According to PBEsol, Li2Cd2NAs in R3m (at 15 GPa) has a volume change of -14.60 %.
According to PBE, AuInSeTe in P3m1 (at 4 GPa) has a volume change of -7.935 %.
According to r2SCAN, Ag in R-3m (at 2 GPa) has a volume change of -1.794 %.
According to r2SCAN, RuSn2 in I4/mcm (at 10 GPa) has a volume change of -6.196 %.
According to rev-vdW-DF2, ZnSnO2 in P4mm (at 1.5 GPa) has a volume change of -6.472 %.
According to PBE, CuBiTe2 in R3m (at 1 GPa) has a volume change of -2.941 %.
At the PBEsol level, ZrHfO4 in P4/mmm (at 15 GPa) shows a volume change of -5.053 %.
According to PBE, GeWO5 in I4mm (at 4 GPa) has a volume change of -2.975 %.
At the PBEsol level, RuNiSi4 in R-3m (at 4 GPa) shows a volume change of -2.276 %.
At the PBEsol level, Zn3S2Se in P3m1 (at 3 GPa) shows a volume change of -3.668 %.
According to r2SCAN, Ge3SiC2 in P3m1 (at 4 GPa) has a volume change of -3.985 %.
According to PBEsol, GeSc2Se2Te2 in I-4m2 (at 1 GPa) has a volume change of -1.632 %.
According to PBEsol, TaSiC2 in P3m1 (at 1.5 GPa) has a volume change of -0.700 %.
At the r2SCAN level, GeSnSTe in P4/mmm (at 2 GPa) shows a volume change of -3.438 %.
At the PBE+D3(BJ) level, WMoS4 in P-6m2 (at 1 GPa) shows a volume change of -1.789 %.
At the PBE+D3(BJ) level, InGaSe2Te in R3m (at 1 GPa) shows a volume change of -2.108 %.
According to LDA, SrCaHf2O6 in P4/mmm (at 2 GPa) has a volume change of -1.009 %.
According to PBE, MgSnN2 (magnesium tin nitride) in R3m (at 2.5 GPa) has a volume change of -2.082 %.
According to PBEsol, Ti2WMoAl12 in I4/mmm (at 9 GPa) has a volume change of -5.900 %.
According to PBEsol, ZrMoN2 in P-6m2 (at 2.5 GPa) has a volume change of -0.803 %.
At the PBEsol level, Li2PbSi in P63/mmc (at 0.5 GPa) shows a volume change of -1.577 %.
At the PBE level, FeCu3Co4Mn4Ni4 in I4mm (at 10 GPa) shows a volume change of -4.971 %.
According to PBE, Cu2NiSe3 in P-6m2 (at 4.5 GPa) has a volume change of -5.505 %.
According to PBE+D3(BJ), MoReS4 in P-6m2 (at 2 GPa) has a volume change of -3.346 %.